Computed values

- Rb3Rh2I9 (R3m): vdW-DF-cx total magnetic moment per atom 0.00 μ_B/atom
- Mg46N31H3 (P1): r2SCANh total magnetic moment per atom 0.00 μ_B/atom
- Ti2Cr2AlC3 (P63/mmc): r2SCAN meta-GGA total magnetic moment per atom 0.00 μ_B/atom
- In5P18 (P3m1): r2SCAN+rVV10 total magnetic moment per atom 0.00 μ_B/atom